Rh7B3 in P63mc (r2SCAN structure) was studied in LAK, where its mean Fermi velocity equals 1.82 ×10⁵ m/s.

A vanadium interstitial in elemental silicon-I (charge 0, spin 5/2, about Td symmetry, nucleus: Si with 4 Si at 2.36 Å, 6.09 Å from the atom with the most spin, mean of 24 alike) was studied in HSE06 (remark: the ground state is unsure), where its net spin on the atom (in its Voronoi cell) equals 0.008 electrons, its net s spin on the atom (in its PAW sphere) equals 0.001 electrons and its net p spin on the atom (in its PAW sphere) equals 0.002 electrons.

the CH₃C(CH₂)NH₂ adsorbate on the Ni/Si-terminated NiSi(111) facet was studied in detailed balance with unit sticking on rev-vdW-DF2 (remark: this method missed its lab check on binding energies), where its log10 of the desorption rate constant in s⁻¹ (200 °C) equals -4.5, its log10 of the desorption rate constant in s⁻¹ (300 °C) equals -0.4 and its log10 of the desorption rate constant in s⁻¹ (400 °C) equals 2.5.

The band of the symmetric C-H stretch of CH3 bonded to Si (2 modes per cell) at the reacting site after the step O-H* + SiMe2(NMe2)2 → O-SiMe2(NMe2)* + HNMe2 on hydroxylated α-Al₂O₃(0001) surface with 15.3 bridging OH groups per nm² (A_cell = 1.4 nm²) was studied in rev-vdW-DF2 (remark: not checked against measurements; the product may have lower forms), where its infrared intensity (per cell, field normal to the surface) equals 4.6 km/mol.

Ta-doped Σ9 (114)[11̄0] symmetric tilt grain boundary in bcc Mo (substitutional at a Mo site 2.1 Å from the GB plane, one solute per 0.84 nm²) was studied in r²SCAN (remark: this method missed its lab check), where its segregation energy from a substitutional site in bulk Mo (negative if bound) equals 0.12 eV.

An O atom (bonded to 2 In and 1 Ga; 2.15 Å from the defect) at interstitial H (charge -1; as a hydroxyl; nearest metals In at 2.5 Å, Ga at 2.5 Å, Ga at 2.6 Å, Zn at 2.6 Å and In at 3.1 Å) in low-density a-InGaZnO₄ model with ρ = 5.53 g·cm⁻³ was studied in r²SCAN (remark: not checked against measurements; a learned potential made the glass; metals trap two of the electrons, and in HSE06 such forms are almost never as stable as charge +1; includes a lasting rearrangement of the glass; without the cell's charged background, about 0.2 eV higher per unit of positive charge; with the core hole its sign may differ), where its initial-state O 1s binding-energy shift (relative to its element's mean in the defect-free film) equals 0.12 eV and its initial-state O 1s binding-energy shift (relative to the same atom without the defect) equals 0.20 eV.

An In atom (with a share of the trapped electrons; neighbours O at 2.09, 2.15, 2.26 and 2.35 Å; nearest metal In at 2.81 Å; 2.55 Å from the defect) at interstitial H (charge -1; as a hydroxyl; nearest metals Zn at 2.3 Å, Zn at 2.4 Å, In at 2.5 Å, In at 2.7 Å and In at 3.3 Å) in a-InGaZnO (In:Ga:Zn = 2:1:2) was studied in r²SCAN (remark: not checked against measurements; a learned potential made the glass; metals trap two of the electrons, and in HSE06 such forms are almost never as stable as charge +1; includes a lasting rearrangement of the glass; without the cell's charged background, about 0.2 eV higher per unit of positive charge; with the core hole its sign may differ), where its initial-state In 1s binding-energy shift (relative to its element's mean in the defect-free film) equals 0.04 eV and its initial-state In 1s binding-energy shift (relative to the same atom without the defect) equals 0.43 eV.

one Ru atom on free-standing monolayer 1T-HfS2 with one S vacancy in the upper face (at the transition state for passing through) was studied in r2SCAN+rVV10, where its deformation energy of the sheet equals 1.60 eV.

the reaction Ru(cyclo[CCHCHCHCHCH])(chd)* → Ru(chd)* + cyclo[CCHCHCHCHCH]* on Ru/Si-terminated CsCl-type RuSi(110) (chd: 1,3-cyclohexadiene) was studied in rev-vdW-DF2 (remark: this method missed its lab check), where its activation barrier from the adsorbed reactant equals 0.87 eV.

heavily S-doped GaN (P6₃mc) at a doping level of 9.2×10²⁰ cm⁻³ (2.08% of N replaced) (periodic charge-neutral doping, pristine r2SCAN lattice constants, SOC not included) was studied in TASK on r2SCAN geometries (remark: the same calculation in HSE06 missed its lab check), where its rise of the absorption edge (undoped host with as many electrons in rigid bands) equals 1.313 eV, its optical effective mass (undoped host with as many electrons in rigid bands) equals 0.406 m_e and its unscreened plasma energy (undoped host with as many electrons in rigid bands) equals 1.76 eV.

Within ωB97M-V/SMD//B3LYP-D4, the second saddle point along the reaction coordinate for V–O cleavage by HF₂⁻ in water (V₂O₅ modeled as a VO(OH)₂-OVO(OH)₂ cluster) (3 further explicit waters, etchant at 1 mol/L, a path on which the metal first binds the new group; at this point: V-F forms and H transfer) is found to have a V-O Wiberg bond order (bond to the leaving group) of 0.58, an intrinsic atomic orbital charge on the central V of 1.46 e, an intrinsic atomic orbital charge on the leaving O of -0.74 e and a V-F Wiberg bond order (forming bond) of 0.10.

Within r2SCAN+rVV10 on rescaled rev-vdW-DF2 geometries, the W_Al defect 2.7 Å beneath the Al-terminated (110) surface of γ-TiAl (hkl relative to the axes of the 4-atom unit cell) (remark: the same calculation in rev-vdW-DF2 missed its lab check on pure metals; the slab may have a lower magnetic state) is found to have a substitution energy (W taken from solid W, Al returned to solid Al) of 1.18 eV and a segregation energy (from the like site 5.5 Å deep, negative if this site is favored) of 0.08 eV.

A Ga atom (neighbours O at 1.88, 1.89, 1.92 and 2.00 Å; H at 1.70 Å; nearest metal Zn at 3.02 Å; 1.7 Å from the defect) at an O vacancy holding one H (charge -1; as H on metal; the missing O was bonded to 2 In and 2 Ga; nearest metals In at 2.0 Å, In at 2.3 Å, Ga at 2.3 Å, Ga at 2.3 Å and In at 2.9 Å) in a-InGaZnO (In:Ga:Zn = 3:2:1) was studied in r²SCAN (remark: such values missed their lab check; a learned potential made the glass; it may ionize in a larger cell; metals trap two of the electrons, and in HSE06 such forms are almost never as stable as charge +1), where its quadrupole coupling C_Q of ⁷¹Ga equals 17.9 MHz and its field-gradient asymmetry η equals 0.34.

the reaction Al(N(CH3)2)(iPr-amd)* → Al(N(CH3)2)* + iPr-amd* on Al/Co-terminated CoAl(110) (iPr-amd: N,N'-diisopropylacetamidinate) was studied in rev-vdW-DF2 (remark: this method missed its lab check; the program warned about an electronic state), where its activation barrier from the adsorbed reactant equals 1.05 eV.

Within r2SCAN+rVV10, an isolated slab with 8 metal-atom layers built from bulk P21/c Hf₀.₅Zr₀.₅O₂ in the (011) orientation (cations ordered in alternating Hf and Zr planes, 5 H₂O per surface, in-plane cell area 38 Å²) (remark: not checked against measurements) is found to have a mean cation Bader charge in cation layer 1 (counted from the surface, mean of both faces) of 2.69 e, a mean cation Bader charge in cation layer 2 (counted from the surface, mean of both faces) of 2.67 e, a mean cation Bader charge in cation layer 3 (counted from the surface, mean of both faces) of 2.66 e and a mean cation Bader charge in cation layer 4 (counted from the surface, mean of both faces) of 2.66 e.

Nb on C's site in 4H-SiC in P63mc (4H polytype, quasi-cubic (k) C site, charge +1, Nb relaxed off the site, no free-carrier scattering, 1e20 defects/cm³, averaged over directions) was studied in PBEsol (partly with r2SCAN force constants) + T-matrix and Boltzmann transport (remark: the same calculation in r2SCAN missed its lab check on dopants that give free carriers; the defect's scattering is probably a little low; from a small supercell, whose images affect the defect strongly), where its reduction of the lattice thermal conductivity at 300 K equals 71 % and its added thermal resistivity at 300 K equals 5.7 m K/kW.

an 8-layer stack of H-MoTe2 in AbA BcB CaC AbA BcB CaC AbA BcB stacking (site order: bottom to top, uppercase = anion) was studied in HSE06 on r2SCAN+rVV10 geometries (remark: not checked against measurements), where its share of the valence band maximum on layer 6 from the bottom equals 0.00 %, its share of the valence band maximum on layer 7 from the bottom equals 1 %, its share of the valence band maximum on layer 8 from the bottom equals 99 %, its conduction band minimum relative to the vacuum above (at 0.60 of the way from Γ to K) equals -4.088 eV, its share of the conduction band minimum on layer 1 from the bottom equals 27 % and its share of the conduction band minimum on layer 2 from the bottom equals 40 %.

Os–F bond scission on electron attachment to gas-phase OsF giving Os⁻ and neutral F was studied in B2GP-PLYP-D3(BJ)//ωB97X-D3(BJ) (remark: not checked against measurements; includes a large, rough spin-orbit shift), where its thermochemical threshold energy at 0 K equals 3.43 eV.

the hydrolysis of the Si–O bond in SiH(OSiH₃)₂–OSiH₃ (hydrogen silsesquioxane cluster model) in water (associative pathway in pure water, 3 extra explicit H2O) was studied in PBE0-D3(BJ)/SMD//B3LYP-D4 (remark: this method missed its lab check; the change with temperature is unreliable), where its log10 of the Eyring rate per bond in s⁻¹ (80 °C, in pure water) equals -0.6 and its log10 of the Eyring rate per bond in s⁻¹ (160 °C, in pure water) equals 0.1.

Within ωB97M-V//ωB97X-D3(BJ), the polar dissociation of an isolated HCNH molecule to NH⁻ and CH⁺ by electron impact (parent molecule: iminomethyl radical) (remark: not checked against measurements) is found to have a thermochemical threshold energy at 0 K of 17.34 eV.

Within r2SCAN+rVV10//rev-vdW-DF2, CH₃CCH* → CH₃CC* + H* on the Si-terminated NbSi₂(101̄2) surface (remark: not checked against measurements) is found to have a reaction energy (each species adsorbed separately) of -0.11 eV.

Within HSE06-D3(BJ)//r2SCAN+rVV10, the ligand transfer O* + CCl4 → O-CCl3* + Cl*, which hands Cl to a top Si atom (originally bonded to 4 O) on amorphous SiO₂ with 1.4 free OH groups per square nanometre (A = 1.45 nm² per surface cell) (remark: not checked against measurements; one patch of a glass that a learned potential made; the saddle may be that of another motion; the site is in a strained three-membered ring; the surface is metastable, as it has a lower form) is found to have an activation barrier (from the adsorbed state) of 2.48 eV, a transition-state energy (relative to the separated reactants) of 1.86 eV, a reverse barrier of 3.64 eV and an overall barrier (largest rise from any state to a later one) of 2.48 eV.

Within PBEsol, LaInO₃ crystallized in a perovskite lattice (space group Pnma, unstressed, pseudo-cubic axes ordered a ≤ b ≤ c, fixed-strain monodomain response at 0 K) is found to have a static permittivity along a of 31.0, a static permittivity along b of 24.0 and a static permittivity along c of 24.0.

Within LAK, hexagonal niobium diboride (remark: not checked against measurements) is found to have a ballistic conductance per area (across the (0001) plane) of 1.27 ×10¹⁵ S/m², a ballistic conductance per area (across the (10-10) plane) of 1.25 ×10¹⁵ S/m², a ballistic conductance per area (across the (11-20) plane) of 1.26 ×10¹⁵ S/m², a ballistic conductance per area (across the (10-11) plane) of 1.25 ×10¹⁵ S/m² and a ballistic conductance per area (mean over all planes) of 1.26 ×10¹⁵ S/m².